Calculated properties

Crystal & Space group & Method & C$_{44}$ [GPa] & ν$_{H}$ & Calculated Vickers hardness (empirical relation) [GPa] & Longitudinal wave velocity of the polycrystalline aggregate [km/s] & Shear sound speed (polycrystalline) [km/s] & Debye characteristic temperature from elastic data [K] \\
\hline
ordered Ge$_{0.25}$Si$_{0.75}$ & P-4m2 & GFN1-xTB (tight binding) & 52.22 & 0.275 & 6.485 & 6.920 & 3.857 & 452.5 \\